Computed values

Q: What does ωB97X-D3(BJ) give for gaseous MoO2Br2⁺ (doublet, cation of: dibromodioxomolybdenum)?
A: The zero-point vibrational energy (ZPVE) is 0.231 eV, the smallest harmonic wavenumber is 97 cm^-1 and the highest normal-mode frequency (harmonic) is 1142 cm^-1.